First-principles data

V4Os3Co (space group P4/mmm) | PBEsol | volume: 12.9 Å³/atom